Simulation summary

Calculations on an orthorhombic (Pca2_1) Hf$_{0.5}$Zr$_{0.5}$O$_2$(001) ferroelectric capacitor with O-terminated RuO$_2$(100) electrodes at zero bias (8 cation planes thick, ordered alloy, rutile RuO2 strained to fit the film, abrupt single-domain model, polarization counted from cubic fluorite, with 1/2 O added and 1/2 H added for each outermost cation at its top interface, polarized toward the top interface) with RPBE on r2SCAN+rVV10 geometries (remark: not checked against measurements; an energy is sensitive to spin; the reference film became distorted at an interface; includes any change in the interface's reconstruction) yield an interfacial OH formation energy relative to the stoichiometric interface, with O$_2$ and H$_2$ at 0 K and no corrections of -1.17 eV per OH added.